Computed values

## Zr5Pt0.75Ir2.25 (P63/mcm), random alloy
r²SCAN results
volume: 19.5 Å³ per atom

## BPₓAs₁₋ₓO₄ (x = 0.476) (I4̄), statistically disordered mixed crystal
r²SCAN results
volume: 11.0 Å³ per atom